| formula | space group | functional | calculated E$_{gap}$ [eV] |
|---|---|---|---|
| CuSrTeF | P4/nmm | r2SCANh | 2.51 |
| ordered In$_{0.875}$Al$_{0.125}$ | Fm$\bar{3}$m | LAK | 0.00 |